gaseous V(NH2)2, name: diamidovanadium
functional: binary-encounter-Bethe (BEB) theory on G0W0 levels//ωB97X-D3(BJ)
remark: not checked against measurements
electron-impact ionization rate coefficient (Maxwellian electrons, kT = 2 eV): 7.2e-16 m³/s
electron-impact ionization rate coefficient (Maxwellian electrons, kT = 3 eV): 4.2e-15 m³/s
electron-impact ionization rate coefficient (Maxwellian electrons, kT = 5 eV): 2.1e-14 m³/s
electron-impact ionization rate coefficient (Maxwellian electrons, kT = 10 eV): 8.7e-14 m³/s

gaseous Si(O)HMe, name: hydrido(methyl)oxosilicon
functional: binary-encounter-Bethe (BEB) theory on G0W0 levels//ωB97X-D3(BJ)
remark: not checked against measurements
electron-impact ionization rate coefficient (Maxwellian electrons, kT = 2 eV): 1.4e-16 m³/s
electron-impact ionization rate coefficient (Maxwellian electrons, kT = 3 eV): 1.3e-15 m³/s
electron-impact ionization rate coefficient (Maxwellian electrons, kT = 5 eV): 9.7e-15 m³/s
electron-impact ionization rate coefficient (Maxwellian electrons, kT = 10 eV): 5.4e-14 m³/s

gaseous InCl2(Me-amd), name: dichloro(N,N'-dimethylacetamidinato)indium
functional: binary-encounter-Bethe (BEB) theory on G0W0 levels//ωB97X-D3(BJ)
remark: not checked against measurements
electron-impact ionization rate coefficient (Maxwellian electrons, kT = 2 eV): 6.4e-16 m³/s
electron-impact ionization rate coefficient (Maxwellian electrons, kT = 3 eV): 5.3e-15 m³/s
electron-impact ionization rate coefficient (Maxwellian electrons, kT = 5 eV): 3.4e-14 m³/s
electron-impact ionization rate coefficient (Maxwellian electrons, kT = 10 eV): 1.8e-13 m³/s

gaseous ZnCl(NMe2), name: chloro(dimethylamido)zinc
functional: binary-encounter-Bethe (BEB) theory on G0W0 levels//ωB97X-D3(BJ)
remark: not checked against measurements
electron-impact ionization rate coefficient (Maxwellian electrons, kT = 2 eV): 4.3e-16 m³/s
electron-impact ionization rate coefficient (Maxwellian electrons, kT = 3 eV): 3.1e-15 m³/s
electron-impact ionization rate coefficient (Maxwellian electrons, kT = 5 eV): 1.9e-14 m³/s
electron-impact ionization rate coefficient (Maxwellian electrons, kT = 10 eV): 9.9e-14 m³/s

gaseous InH(OiPr), name: hydrido(isopropoxo)indium
functional: binary-encounter-Bethe (BEB) theory on G0W0 levels//ωB97X-D3(BJ)
remark: not checked against measurements
electron-impact ionization rate coefficient (Maxwellian electrons, kT = 2 eV): 5.7e-16 m³/s
electron-impact ionization rate coefficient (Maxwellian electrons, kT = 3 eV): 3.8e-15 m³/s
electron-impact ionization rate coefficient (Maxwellian electrons, kT = 5 eV): 2.2e-14 m³/s
electron-impact ionization rate coefficient (Maxwellian electrons, kT = 10 eV): 1.1e-13 m³/s

gaseous CoFCl, name: chlorofluorocobalt
functional: binary-encounter-Bethe (BEB) theory on G0W0 levels//ωB97X-D3(BJ)
remark: not checked against measurements
electron-impact ionization rate coefficient (Maxwellian electrons, kT = 2 eV): 8.6e-17 m³/s
electron-impact ionization rate coefficient (Maxwellian electrons, kT = 3 eV): 9.2e-16 m³/s
electron-impact ionization rate coefficient (Maxwellian electrons, kT = 5 eV): 7.2e-15 m³/s
electron-impact ionization rate coefficient (Maxwellian electrons, kT = 10 eV): 4.3e-14 m³/s

gaseous RhBr2, name: rhodium dibromide
functional: binary-encounter-Bethe (BEB) theory on G0W0 levels//ωB97X-D3(BJ)
remark: not checked against measurements
electron-impact ionization rate coefficient (Maxwellian electrons, kT = 2 eV): 4.9e-16 m³/s
electron-impact ionization rate coefficient (Maxwellian electrons, kT = 3 eV): 4e-15 m³/s
electron-impact ionization rate coefficient (Maxwellian electrons, kT = 5 eV): 2.4e-14 m³/s
electron-impact ionization rate coefficient (Maxwellian electrons, kT = 10 eV): 1.1e-13 m³/s

gaseous BN, name: boron mononitride
functional: binary-encounter-Bethe (BEB) theory on G0W0 levels//ωB97X-D3(BJ)
remark: not checked against measurements
electron-impact ionization rate coefficient (Maxwellian electrons, kT = 2 eV): 5.6e-17 m³/s
electron-impact ionization rate coefficient (Maxwellian electrons, kT = 3 eV): 5.9e-16 m³/s
electron-impact ionization rate coefficient (Maxwellian electrons, kT = 5 eV): 4.5e-15 m³/s
electron-impact ionization rate coefficient (Maxwellian electrons, kT = 10 eV): 2.5e-14 m³/s

gaseous Hdmap, name: 1-dimethylamino-2-propanol
functional: binary-encounter-Bethe (BEB) theory on G0W0 levels//ωB97X-D3(BJ)
remark: not checked against measurements
electron-impact ionization rate coefficient (Maxwellian electrons, kT = 2 eV): 3.6e-16 m³/s
electron-impact ionization rate coefficient (Maxwellian electrons, kT = 3 eV): 3.1e-15 m³/s
electron-impact ionization rate coefficient (Maxwellian electrons, kT = 5 eV): 2.1e-14 m³/s
electron-impact ionization rate coefficient (Maxwellian electrons, kT = 10 eV): 1.2e-13 m³/s

gaseous chd, name: 1,3-cyclohexadiene
functional: binary-encounter-Bethe (BEB) theory on G0W0 levels//ωB97X-D3(BJ)
remark: not checked against measurements
electron-impact ionization rate coefficient (Maxwellian electrons, kT = 2 eV): 5.1e-16 m³/s
electron-impact ionization rate coefficient (Maxwellian electrons, kT = 3 eV): 3.6e-15 m³/s
electron-impact ionization rate coefficient (Maxwellian electrons, kT = 5 eV): 2.2e-14 m³/s
electron-impact ionization rate coefficient (Maxwellian electrons, kT = 10 eV): 1.1e-13 m³/s

gaseous Mo(CO)6, name: hexacarbonylmolybdenum
functional: binary-encounter-Bethe (BEB) theory on G0W0 levels//ωB97X-D3(BJ)
remark: not checked against measurements
electron-impact ionization rate coefficient (Maxwellian electrons, kT = 2 eV): 8.7e-16 m³/s
electron-impact ionization rate coefficient (Maxwellian electrons, kT = 3 eV): 5.3e-15 m³/s
electron-impact ionization rate coefficient (Maxwellian electrons, kT = 5 eV): 2.9e-14 m³/s
electron-impact ionization rate coefficient (Maxwellian electrons, kT = 10 eV): 1.5e-13 m³/s

gaseous Sb(vinyl)Cl2, name: dichloro(vinyl)antimony
functional: binary-encounter-Bethe (BEB) theory on G0W0 levels//ωB97X-D3(BJ)
remark: not checked against measurements
electron-impact ionization rate coefficient (Maxwellian electrons, kT = 2 eV): 4.3e-16 m³/s
electron-impact ionization rate coefficient (Maxwellian electrons, kT = 3 eV): 3.7e-15 m³/s
electron-impact ionization rate coefficient (Maxwellian electrons, kT = 5 eV): 2.5e-14 m³/s
electron-impact ionization rate coefficient (Maxwellian electrons, kT = 10 eV): 1.2e-13 m³/s

gaseous TeF3, name: tellurium trifluoride
functional: binary-encounter-Bethe (BEB) theory on G0W0 levels//ωB97X-D3(BJ)
remark: not checked against measurements
electron-impact ionization rate coefficient (Maxwellian electrons, kT = 2 eV): 6.4e-17 m³/s
electron-impact ionization rate coefficient (Maxwellian electrons, kT = 3 eV): 7e-16 m³/s
electron-impact ionization rate coefficient (Maxwellian electrons, kT = 5 eV): 5.9e-15 m³/s
electron-impact ionization rate coefficient (Maxwellian electrons, kT = 10 eV): 3.9e-14 m³/s

gaseous CoCl2(PMe3), name: dichloro(trimethylphosphine)cobalt
functional: binary-encounter-Bethe (BEB) theory on G0W0 levels//ωB97X-D3(BJ)
remark: not checked against measurements
electron-impact ionization rate coefficient (Maxwellian electrons, kT = 2 eV): 5.4e-16 m³/s
electron-impact ionization rate coefficient (Maxwellian electrons, kT = 3 eV): 4.5e-15 m³/s
electron-impact ionization rate coefficient (Maxwellian electrons, kT = 5 eV): 3e-14 m³/s
electron-impact ionization rate coefficient (Maxwellian electrons, kT = 10 eV): 1.5e-13 m³/s

gaseous AsH2(NEt2), name: (diethylamino)arsine
functional: binary-encounter-Bethe (BEB) theory on G0W0 levels//ωB97X-D3(BJ)
remark: not checked against measurements
electron-impact ionization rate coefficient (Maxwellian electrons, kT = 2 eV): 5.9e-16 m³/s
electron-impact ionization rate coefficient (Maxwellian electrons, kT = 3 eV): 4.4e-15 m³/s
electron-impact ionization rate coefficient (Maxwellian electrons, kT = 5 eV): 2.8e-14 m³/s
electron-impact ionization rate coefficient (Maxwellian electrons, kT = 10 eV): 1.4e-13 m³/s

gaseous C4F10, name: decafluorobutane
functional: binary-encounter-Bethe (BEB) theory on G0W0 levels//ωB97X-D3(BJ)
remark: not checked against measurements
electron-impact ionization rate coefficient (Maxwellian electrons, kT = 2 eV): 2.5e-17 m³/s
electron-impact ionization rate coefficient (Maxwellian electrons, kT = 3 eV): 4.8e-16 m³/s
electron-impact ionization rate coefficient (Maxwellian electrons, kT = 5 eV): 6.5e-15 m³/s
electron-impact ionization rate coefficient (Maxwellian electrons, kT = 10 eV): 5.9e-14 m³/s

gaseous NbH2, name: niobium dihydride
functional: binary-encounter-Bethe (BEB) theory on G0W0 levels//ωB97X-D3(BJ)
remark: not checked against measurements
electron-impact ionization rate coefficient (Maxwellian electrons, kT = 2 eV): 8.6e-16 m³/s
electron-impact ionization rate coefficient (Maxwellian electrons, kT = 3 eV): 4.8e-15 m³/s
electron-impact ionization rate coefficient (Maxwellian electrons, kT = 5 eV): 2.2e-14 m³/s
electron-impact ionization rate coefficient (Maxwellian electrons, kT = 10 eV): 8e-14 m³/s

gaseous ScOF, name: fluorooxoscandium
functional: binary-encounter-Bethe (BEB) theory on Hartree-Fock orbitals with an ωB97M-V threshold
remark: not checked against measurements
electron-impact ionization rate coefficient (Maxwellian electrons, kT = 2 eV): 1.6e-16 m³/s
electron-impact ionization rate coefficient (Maxwellian electrons, kT = 3 eV): 1.3e-15 m³/s
electron-impact ionization rate coefficient (Maxwellian electrons, kT = 5 eV): 8.3e-15 m³/s

gaseous SiH3(iBu), name: isobutylsilane
functional: binary-encounter-Bethe (BEB) theory on G0W0 levels//ωB97X-D3(BJ)
remark: not checked against measurements
electron-impact ionization rate coefficient (Maxwellian electrons, kT = 2 eV): 2.6e-16 m³/s
electron-impact ionization rate coefficient (Maxwellian electrons, kT = 3 eV): 2.6e-15 m³/s
electron-impact ionization rate coefficient (Maxwellian electrons, kT = 5 eV): 2e-14 m³/s
electron-impact ionization rate coefficient (Maxwellian electrons, kT = 10 eV): 1.1e-13 m³/s

gaseous Sc(vinyl)3, name: trivinylscandium
functional: binary-encounter-Bethe (BEB) theory on G0W0 levels//ωB97X-D3(BJ)
remark: not checked against measurements
electron-impact ionization rate coefficient (Maxwellian electrons, kT = 2 eV): 8.3e-16 m³/s
electron-impact ionization rate coefficient (Maxwellian electrons, kT = 3 eV): 5.9e-15 m³/s
electron-impact ionization rate coefficient (Maxwellian electrons, kT = 5 eV): 3.3e-14 m³/s
electron-impact ionization rate coefficient (Maxwellian electrons, kT = 10 eV): 1.6e-13 m³/s

gaseous Ta(tBu)Cl4, name: (tert-butyl)tetrachlorotantalum
functional: binary-encounter-Bethe (BEB) theory on G0W0 levels//ωB97X-D3(BJ)
remark: not checked against measurements
electron-impact ionization rate coefficient (Maxwellian electrons, kT = 2 eV): 5.5e-16 m³/s
electron-impact ionization rate coefficient (Maxwellian electrons, kT = 3 eV): 5.4e-15 m³/s
electron-impact ionization rate coefficient (Maxwellian electrons, kT = 5 eV): 3.9e-14 m³/s
electron-impact ionization rate coefficient (Maxwellian electrons, kT = 10 eV): 2.1e-13 m³/s

gaseous SbOBr3, name: tribromooxoantimony
functional: binary-encounter-Bethe (BEB) theory on Hartree-Fock orbitals with an ωB97M-V threshold
remark: not checked against measurements
electron-impact ionization rate coefficient (Maxwellian electrons, kT = 2 eV): 3.3e-16 m³/s
electron-impact ionization rate coefficient (Maxwellian electrons, kT = 3 eV): 3.1e-15 m³/s
electron-impact ionization rate coefficient (Maxwellian electrons, kT = 5 eV): 2.1e-14 m³/s

gaseous PdF(hfac), name: fluoro(hexafluoroacetylacetonato)palladium
functional: binary-encounter-Bethe (BEB) theory on G0W0 levels//ωB97X-D3(BJ)
remark: not checked against measurements
electron-impact ionization rate coefficient (Maxwellian electrons, kT = 2 eV): 2.2e-16 m³/s
electron-impact ionization rate coefficient (Maxwellian electrons, kT = 3 eV): 2.2e-15 m³/s
electron-impact ionization rate coefficient (Maxwellian electrons, kT = 5 eV): 1.8e-14 m³/s
electron-impact ionization rate coefficient (Maxwellian electrons, kT = 10 eV): 1.2e-13 m³/s

gaseous HfF4(C2H4), name: (ethylene)tetrafluorohafnium
functional: binary-encounter-Bethe (BEB) theory on G0W0 levels//ωB97X-D3(BJ)
remark: not checked against measurements
electron-impact ionization rate coefficient (Maxwellian electrons, kT = 2 eV): 6.9e-17 m³/s
electron-impact ionization rate coefficient (Maxwellian electrons, kT = 3 eV): 9.4e-16 m³/s
electron-impact ionization rate coefficient (Maxwellian electrons, kT = 5 eV): 9.2e-15 m³/s
electron-impact ionization rate coefficient (Maxwellian electrons, kT = 10 eV): 6.5e-14 m³/s

gaseous SeHPh, name: hydrido(phenyl)selenium
functional: binary-encounter-Bethe (BEB) theory on G0W0 levels//ωB97X-D3(BJ)
remark: not checked against measurements
electron-impact ionization rate coefficient (Maxwellian electrons, kT = 2 eV): 8.6e-16 m³/s
electron-impact ionization rate coefficient (Maxwellian electrons, kT = 3 eV): 5.7e-15 m³/s
electron-impact ionization rate coefficient (Maxwellian electrons, kT = 5 eV): 3.1e-14 m³/s
electron-impact ionization rate coefficient (Maxwellian electrons, kT = 10 eV): 1.4e-13 m³/s

gaseous Co(EtCp)F, name: (ethylcyclopentadienyl)fluorocobalt
functional: binary-encounter-Bethe (BEB) theory on G0W0 levels//ωB97X-D3(BJ)
remark: not checked against measurements
electron-impact ionization rate coefficient (Maxwellian electrons, kT = 2 eV): 5.1e-16 m³/s
electron-impact ionization rate coefficient (Maxwellian electrons, kT = 3 eV): 3.9e-15 m³/s
electron-impact ionization rate coefficient (Maxwellian electrons, kT = 5 eV): 2.5e-14 m³/s
electron-impact ionization rate coefficient (Maxwellian electrons, kT = 10 eV): 1.3e-13 m³/s

gaseous SeOCl2, name: dichlorooxoselenium
functional: binary-encounter-Bethe (BEB) theory on G0W0 levels//ωB97X-D3(BJ)
remark: not checked against measurements
electron-impact ionization rate coefficient (Maxwellian electrons, kT = 2 eV): 1.8e-16 m³/s
electron-impact ionization rate coefficient (Maxwellian electrons, kT = 3 eV): 1.8e-15 m³/s
electron-impact ionization rate coefficient (Maxwellian electrons, kT = 5 eV): 1.4e-14 m³/s
electron-impact ionization rate coefficient (Maxwellian electrons, kT = 10 eV): 7.7e-14 m³/s

gaseous Ga(MeCp)Me2, name: dimethyl(methylcyclopentadienyl)gallium
functional: binary-encounter-Bethe (BEB) theory on G0W0 levels//ωB97X-D3(BJ)
remark: not checked against measurements
electron-impact ionization rate coefficient (Maxwellian electrons, kT = 2 eV): 1e-15 m³/s
electron-impact ionization rate coefficient (Maxwellian electrons, kT = 3 eV): 6.8e-15 m³/s
electron-impact ionization rate coefficient (Maxwellian electrons, kT = 5 eV): 3.9e-14 m³/s
electron-impact ionization rate coefficient (Maxwellian electrons, kT = 10 eV): 1.9e-13 m³/s

gaseous RuCpCl, name: chloro(cyclopentadienyl)ruthenium
functional: binary-encounter-Bethe (BEB) theory on G0W0 levels//ωB97X-D3(BJ)
remark: not checked against measurements
electron-impact ionization rate coefficient (Maxwellian electrons, kT = 2 eV): 1.1e-15 m³/s
electron-impact ionization rate coefficient (Maxwellian electrons, kT = 3 eV): 7.1e-15 m³/s
electron-impact ionization rate coefficient (Maxwellian electrons, kT = 5 eV): 3.8e-14 m³/s
electron-impact ionization rate coefficient (Maxwellian electrons, kT = 10 eV): 1.7e-13 m³/s

gaseous nBuOH, name: 1-butanol
functional: binary-encounter-Bethe (BEB) theory on G0W0 levels//ωB97X-D3(BJ)
remark: not checked against measurements
electron-impact ionization rate coefficient (Maxwellian electrons, kT = 2 eV): 1.9e-16 m³/s
electron-impact ionization rate coefficient (Maxwellian electrons, kT = 3 eV): 1.9e-15 m³/s
electron-impact ionization rate coefficient (Maxwellian electrons, kT = 5 eV): 1.5e-14 m³/s
electron-impact ionization rate coefficient (Maxwellian electrons, kT = 10 eV): 8.7e-14 m³/s

gaseous WCl5(OH2), name: aquapentachlorotungsten
functional: binary-encounter-Bethe (BEB) theory on G0W0 levels//ωB97X-D3(BJ)
remark: not checked against measurements
electron-impact ionization rate coefficient (Maxwellian electrons, kT = 2 eV): 5.9e-16 m³/s
electron-impact ionization rate coefficient (Maxwellian electrons, kT = 3 eV): 5.2e-15 m³/s
electron-impact ionization rate coefficient (Maxwellian electrons, kT = 5 eV): 3.5e-14 m³/s
electron-impact ionization rate coefficient (Maxwellian electrons, kT = 10 eV): 1.8e-13 m³/s